Calculated properties

HSE06+D3 predicts that orthorhombic carbon diselenide (CSe$_{2}$) (Pnma, no. 62) (at 4 GPa) has a volume of 23.1 Å³/atom. DFT (PBEsol) predicts that trigonal CoRuF$_{6}$ (P312, no. 149) has a volume of 11.7 Å³/atom. DFT (PBEsol) gives tetragonal Na$_{3}$Mg$_{4}$Y (P4/mmm, no. 123) a density of states within about 0.2 eV of the Fermi level of 0.690 states/eV per atom. MGGAC predicts that orthorhombic nickel digermanide (NiGe$_{2}$) (Cmce, no. 64) (+2.25% shear strain between [100] and [010]) has a calculated band gap of 0.00 eV. DFT-LDA gives tetragonal Pt$_{5}$Co$_{2}$Sn (I4/mmm, no. 139) (on the lattice of Ni5Co2Sn) a density of states within about 0.2 eV of the Fermi level of 0.773 states/eV per atom, a spin polarisation near the Fermi level of -25.42 % and a largest spin moment on one atom of 1.329 μB. r²SCAN+D3(BJ) predicts that C6HCl2N3O6 (C2) has a calculated smallest direct gap of 3.029 eV. DD-RSH-CAM gives triclinic Cu$_{2}$ZnCdGa$_{2}$S$_{6}$ (P1, no. 1) a calculated smallest direct gap of 2.242 eV. SevenNet-0 (machine-learned potential) gives tetragonal Mg$_{2}$ZrTiO$_{6}$ (P4/mmm, no. 123) a lowest optical phonon at the zone centre (negative if imaginary) of -282.1 cm⁻¹.